Simulation summary

When the complex formed by Zn at the Ga position and Zn at the Ga position in GaN (charge -1, spin 1/2, about Cs symmetry, nucleus: Ga with 4 N at 1.92 to 1.96 Å, 3.69 Å from the atom with the most spin, mean of 2 alike) is calculated with HSE06 (remark: the isotropic part lacks core polarization), the gallium-69 contact hyperfine constant is -18.4 MHz and the dipolar hyperfine coupling T(⁶⁹Ga) (A∥ = A_iso + 2T) is 0.39 MHz.